{"compound": "(101) surface of α-cristobalite SiO2 with 4.9 Q³ silanols/nm²", "system": "band of the O-H stretch of weakly hydrogen-bonded OH bonded to Si (the lower in wavenumber of 2 such; one mode per cell) at the reacting site before the step O-H* + Hf(NEt2)4 → O-Hf(NEt2)3* + HNEt2, cell area 1.6 nm²", "method": "rev-vdW-DF2", "mean length of the bonds involved in the stretch [Å]": 0.981}
{"compound": "amorphous Si3N4 at surface coverages of 4.3 nm⁻² for NH2 and 4.3 nm⁻² for NH", "system": "band of the symmetric N-H stretch of hydrogen-bonded NH2 bonded to Si (one mode per cell) at the reacting site before the step N-H* + Hf(NMe2)4 → N-Hf(NMe2)3* + HNMe2, cell area 1.2 nm²", "method": "DFT (PBEsol)", "remark": "one small patch, and a learned potential made the glass", "mean length of the bonds involved in the stretch [Å]": 1.021}
{"compound": "a-InGaZnO4 surface at a coverage of 6.9 OH/nm²", "system": "band of the antisymmetric Zn-O stretch of O bonded to Al and two Zn (mixed with the skeletal bend at Al bonded to two Cl and two O; one mode per cell) at the reacting site before the step O-AlCl2* + H2O → O-AlCl(OH)* + HCl (earlier: AlCl3 monomer binds at O-H and loses Cl as HCl), cell area 1.2 nm²", "method": "DFT (PBEsol)", "remark": "one small patch, and a learned potential made the glass", "mean length of the bonds involved in the stretch [Å]": 1.937}